DFT results

Compound & Symmetry & Method & Result \\
\hline
Cd3ZnS2Te2 & Pm & PBE0 & theoretical band gap 1.73 eV \\
KNaSe & P4/nmm, tetragonal & r²SCAN & mean electron mass 0.27 electron masses \\